First-principles data

compound & symmetry & system & method & remark & result \\
\hline
IGZO & #160 & Pt-on-In substitution, ordered structure, charge state +1, phonon-carrier scattering neglected, defect concentration 1×10²⁰ cm⁻³, directionally averaged & HSE06 (partly with r²SCAN force constants) + T-matrix and Boltzmann transport & the same calculation in r2SCAN missed its lab check on dopants that give free carriers; the defect's scattering is probably a little low; the real, disordered material conducts heat much less well; probably a little high, from the phonon mesh & drop in κ$_{lat}$ at T = 300 K 9.0 %; excess thermal resistivity at 300 K 3.9 m K/kW \\
cassiterite (tin(IV) oxide) & - & Fe-on-Sn substitution, 1 × 10^20 defects per cm^3, each with charge +1 and 3 unpaired electrons, no scattering by free carriers, mean over crystal directions & PBEsol (partly with r²SCAN force constants) + T-matrix and Boltzmann transport & the same calculation in r2SCAN missed its lab check on dopants that give free carriers; the defect's scattering is probably a little low; leaves out scattering by the defect's spin or reorientation; the change in the bonds probably reaches beyond the atoms calculated; sensitive to a small gap between the defect's levels & drop in κ$_{lat}$ at T = 300 K 20 %; excess thermal resistivity at 300 K 6.6 m K/kW \\
c-boron monoarsenide & - & Ta interstitial defect, charge +1, defect conc. 1E20 cm-3, w/o free-carrier scattering & PBEsol (partly with r²SCAN force constants) + T-matrix and Boltzmann transport & the same calculation in r2SCAN missed its lab check on dopants that give free carriers; from a small supercell, whose images affect the defect strongly & drop in κ$_{lat}$ at T = 300 K 95 %; excess thermal resistivity at 300 K 14 m K/kW \\
alpha-Al2O3 & R-3c & Sb on Al's site, neutral, 1e20 defects/cm³, averaged over directions & HSE06 (partly with r²SCAN force constants) + T-matrix and Boltzmann transport & the same calculation in r2SCAN missed its lab check; may not be converged in the phonon mesh & drop in κ$_{lat}$ at T = 300 K 32 %; excess thermal resistivity at 300 K 12 m K/kW \\
diamond (carbon) & - & Fe interstitial defect, 1 × 10²⁰ cm⁻³ defects in the -1 charge state, 1 unpaired electron each, excluding scattering by free carriers & PBEsol (partly with r²SCAN force constants) + T-matrix and Boltzmann transport & the same calculation in r2SCAN missed its lab check on dopants that give free carriers; leaves out scattering by the defect's spin or reorientation; rough, as its spin state depends on the k-points; sensitive to a small gap between the defect's levels & drop in κ$_{lat}$ at T = 300 K 87 %; excess thermal resistivity at 300 K 3.0 m K/kW \\
zinc-blende GaAs & F-43m & C on Ga's site, neutral, 1 unpaired electron, 1e20 defects/cm³ & HSE06 (partly with r²SCAN force constants) + T-matrix and Boltzmann transport & the same calculation in r2SCAN missed its lab check; leaves out scattering by the defect's spin or reorientation; the change in the bonds probably reaches beyond the atoms calculated; from a small supercell, whose images affect the defect strongly & drop in κ$_{lat}$ at T = 300 K 38 %; excess thermal resistivity at 300 K 13 m K/kW \\
magnesium monoxide & - & C-on-Mg substitution, defect charge -2, 2S = 2, off-center C (vacancy-interstitial-like geometry), n$_{def}$ = 1×10²⁰ cm⁻³, phonon-carrier scattering not included & r²SCAN + T-matrix and Boltzmann transport & this method missed its lab check on dopants that give free carriers; the defect's scattering is probably a little low; leaves out scattering by the defect's spin or reorientation & drop in κ$_{lat}$ at T = 300 K 41 %; excess thermal resistivity at 300 K 13 m K/kW \\
4H-carborundum & #186 & B-on-Si substitution, 4H structure, h site of the Si sublattice, defect charge -1, 1 × 10^20 defects per cm³, scattering by free carriers omitted, mean over directions & r²SCAN + T-matrix and Boltzmann transport & this method missed its lab check on dopants that give free carriers; the defect's scattering is probably a little low & drop in κ$_{lat}$ at T = 300 K 15 %; excess thermal resistivity at 300 K 0.42 m K/kW \\
bixbyite diindium trioxide & - & Be-on-In substitution, off-center Be at the In(C2) site, charge state -1, defect density 1e20 cm⁻³, electron-phonon scattering not included & PBEsol (partly with r²SCAN force constants) + T-matrix and Boltzmann transport & the same calculation in r2SCAN missed its lab check on dopants that give free carriers; the defect's scattering is probably a little low & drop in κ$_{lat}$ at T = 300 K 16 %; excess thermal resistivity at 300 K 15 m K/kW \\
rutile germanium(IV) oxide & #136 & F-on-O substitution, charge state +1, free-carrier scattering neglected, defect concentration 1 × 10²⁰ cm⁻³, directionally averaged & PBEsol (partly with r²SCAN force constants) + T-matrix and Boltzmann transport & the same calculation in r2SCAN missed its lab check on dopants that give free carriers; the defect's scattering is probably a little low & drop in κ$_{lat}$ at T = 300 K 8.8 %; excess thermal resistivity at 300 K 2.2 m K/kW \\
BN & F-43m & Si on N's site, charge +2, 3 unpaired electrons, no free-carrier scattering, 1e20 defects/cm³ & HSE06 (partly with r²SCAN force constants) + T-matrix and Boltzmann transport & the same calculation in r2SCAN missed its lab check on dopants that give free carriers; the defect's scattering is probably a little low; leaves out scattering by the defect's spin or reorientation; from a small supercell, whose images affect the defect strongly & drop in κ$_{lat}$ at T = 300 K 52 %; excess thermal resistivity at 300 K 1.2 m K/kW \\
wurtzite GaN & P63mc & F on N's site, charge +2, no free-carrier scattering, 1e20 defects/cm³, averaged over directions & PBEsol (partly with r²SCAN force constants) + T-matrix and Boltzmann transport & the same calculation in r2SCAN missed its lab check on dopants that give free carriers; the defect's scattering is probably a little low & drop in κ$_{lat}$ at T = 300 K 50 %; excess thermal resistivity at 300 K 4.4 m K/kW \\
zinc-blende GaP & F-43m & Sn on P's site, charge -1, no free-carrier scattering, 1e20 defects/cm³ & r²SCAN + T-matrix and Boltzmann transport & this method missed its lab check on dopants that give free carriers; the defect's scattering is probably a little low & drop in κ$_{lat}$ at T = 300 K 62 %; excess thermal resistivity at 300 K 16 m K/kW \\
monoclinic HfO2 & P21/c & vacancy on O's site, threefold O site, neutral, 1e20 defects/cm³, averaged over directions & r²SCAN + T-matrix and Boltzmann transport & this method missed its lab check; the host's anharmonic force constants fit less well than usual; a lower structure may have been missed; this charge state may not be the stable one & drop in κ$_{lat}$ at T = 300 K 12 %; excess thermal resistivity at 300 K 10 m K/kW \\
indium monophosphide & - & Au-on-In substitution, charge -2, defect conc. 1E20 cm-3, w/o free-carrier scattering & HSE06 (partly with r²SCAN force constants) + T-matrix and Boltzmann transport & the same calculation in r2SCAN missed its lab check on dopants that give free carriers; the defect's scattering is probably a little low & drop in κ$_{lat}$ at T = 300 K 66 %; excess thermal resistivity at 300 K 27 m K/kW \\
diamond cubic Si & Fd-3m & Br on Si's site, charge +1, no free-carrier scattering, 1e20 defects/cm³ & r²SCAN + T-matrix and Boltzmann transport & this method missed its lab check on dopants that give free carriers; rough, as its electronic state depends on the k-points & drop in κ$_{lat}$ at T = 300 K 62 %; excess thermal resistivity at 300 K 9.9 m K/kW \\
zincblende GeSi & - & W-on-Si substitution, ordered configuration, charge state 0, spin S = 2/2, n$_{def}$ = 1 × 10²⁰ cm⁻³ & HSE06 (partly with r²SCAN force constants) + T-matrix and Boltzmann transport & the same calculation in r2SCAN missed its lab check; leaves out scattering by the defect's spin or reorientation; from a small supercell, whose images affect the defect strongly; the real, disordered material conducts heat much less well & drop in κ$_{lat}$ at T = 300 K 72 %; excess thermal resistivity at 300 K 19 m K/kW \\
aluminium nitride & - & Fe interstitial defect, 1 × 10^20 defects per cm^3, each with charge +1 and 3 unpaired electrons, no scattering by free carriers, mean over crystal directions & HSE06 (partly with r²SCAN force constants) + T-matrix and Boltzmann transport & the same calculation in r2SCAN missed its lab check on dopants that give free carriers; the defect's scattering is probably a little low; leaves out scattering by the defect's spin or reorientation & drop in κ$_{lat}$ at T = 300 K 56 %; excess thermal resistivity at 300 K 3.7 m K/kW \\
germanium & - & substitutional Ga, charge -1, defect conc. 1E20 cm-3, w/o free-carrier scattering & PBEsol (partly with r²SCAN force constants) + T-matrix and Boltzmann transport & the same calculation in r2SCAN missed its lab check on dopants that give free carriers; the host's gap nearly or wholly closes in this functional & drop in κ$_{lat}$ at T = 300 K 6.0 %; excess thermal resistivity at 300 K 1.3 m K/kW \\
zinc-blende GaSb & F-43m & H on Sb's site, charge -2, H relaxed off the site, like an interstitial beside a vacancy, no free-carrier scattering, 1e20 defects/cm³ & PBEsol (partly with r²SCAN force constants) + T-matrix and Boltzmann transport & the same calculation in r2SCAN missed its lab check on dopants that give free carriers; the defect's scattering is probably a little low; from a small supercell, whose images affect the defect strongly; the host's gap nearly or wholly closes in this functional; rough, as an atom is too loosely held to be harmonic & drop in κ$_{lat}$ at T = 300 K 79 %; excess thermal resistivity at 300 K 130 m K/kW \\
zinc-blende InAs & F-43m & H on As's site, charge +2, H relaxed off the site, like an interstitial beside a vacancy, no free-carrier scattering, 1e20 defects/cm³ & r²SCAN + T-matrix and Boltzmann transport & this method missed its lab check on dopants that give free carriers; the defect's scattering is probably a little low; the host's gap nearly or wholly closes in this functional & drop in κ$_{lat}$ at T = 300 K 65 %; excess thermal resistivity at 300 K 77 m K/kW \\
β-Si3N4 & P63/m & As on N's site, 6h N site, charge +2, As relaxed off the site, like an interstitial beside a vacancy, no free-carrier scattering, 1e20 defects/cm³, averaged over directions & HSE06 (partly with r²SCAN force constants) + T-matrix and Boltzmann transport & the same calculation in r2SCAN missed its lab check on dopants that give free carriers; the defect's scattering is probably a little low; this method makes the pure crystal's conductivity far too high; a defect's relative effect may be much too large & drop in κ$_{lat}$ at T = 300 K 71 % \\
aluminium antimonide & - & B-on-Sb substitution, charge -2, defect conc. 1E20 cm-3, w/o free-carrier scattering & HSE06 (partly with r²SCAN force constants) + T-matrix and Boltzmann transport & the same calculation in r2SCAN missed its lab check on dopants that give free carriers; the defect's scattering is probably a little low & drop in κ$_{lat}$ at T = 300 K 59 %; excess thermal resistivity at 300 K 21 m K/kW \\
wurtzite ZnO & P63mc & P on O's site, neutral, 1 unpaired electron, 1e20 defects/cm³, averaged over directions & PBEsol (partly with r²SCAN force constants) + T-matrix and Boltzmann transport & the same calculation in r2SCAN missed its lab check; leaves out scattering by the defect's spin or reorientation; the change in the bonds probably reaches beyond the atoms calculated; sensitive to a small gap between the defect's levels & drop in κ$_{lat}$ at T = 300 K 40 %; excess thermal resistivity at 300 K 14 m K/kW \\
zincblende aluminum monophosphide & - & Sn-on-P substitution, charge -1, defect conc. 1E20 cm-3, w/o free-carrier scattering & PBEsol (partly with r²SCAN force constants) + T-matrix and Boltzmann transport & the same calculation in r2SCAN missed its lab check on dopants that give free carriers; the defect's scattering is probably a little low & drop in κ$_{lat}$ at T = 300 K 56 %; excess thermal resistivity at 300 K 16 m K/kW \\
beta-Ga2O3 & C2/m & P on O's site, threefold (two tetrahedral Ga neighbors) O site, charge +1, P relaxed off the site, no free-carrier scattering, 1e20 defects/cm³, averaged over directions & HSE06 (partly with r²SCAN force constants) + T-matrix and Boltzmann transport & the same calculation in r2SCAN missed its lab check on dopants that give free carriers; the defect's scattering is probably a little low; probably a little high, from the phonon mesh & drop in κ$_{lat}$ at T = 300 K 19 %; excess thermal resistivity at 300 K 14 m K/kW \\